Calculated properties

When Sr2MnCrO6 (P4/mmm) is calculated with HSE, the maximum magnitude of the atomic-sphere moment μ(Mn) is 2.64 μB and the maximum magnitude of the atomic-sphere moment μ(Cr) is 1.76 μB.

We ran HSE on CuMn3O8 (R-3m) and found that its maximum magnitude of the atomic-sphere moment μ(Mn) is 2.82 μB, its maximum magnitude of the atomic-sphere moment μ(Cu) is 0.57 μB and its maximum magnitude of the atomic-sphere moment μ(O) is 0.21 μB.